DFT results

GGA-PBEsol predicts that Cu2Al3 in P-3m1, trigonal (-2% biaxial strain in the (0001) plane) has a N(E) within ~0.2 eV of EF of 0.236 states/eV per atom, a ħω_p (directional average) of 6.339 eV, a ħω_p,ab of 6.552 eV, a free-carrier plasma energy in the c direction of 5.889 eV, a (ρλ)_avg over directions of 12.86 10⁻¹⁶ Ω m² and an in-plane ρλ product of 12.17 10⁻¹⁶ Ω m².
PBE+SOC gives AlB2-type YB2 in P6/mmm a N(E) within ~0.2 eV of EF of 0.327 states/eV per atom and an average Fermi velocity of 6.045 10⁵ m/s.
GGA-PBEsol predicts that rock-salt ScN (+2.25% biaxial strain in the (001) plane) has a N(E) within ~0.2 eV of EF of 0.026 states/eV per atom, a strain energy per atom of 15.46 meV atom⁻¹ and an average in-plane stress (tensile positive) of 9.351 GPa.
LDA predicts that NbC in P63/mmc, hexagonal (on the lattice of NbN) has a N(E) within ~0.2 eV of EF of 0.551 states/eV per atom.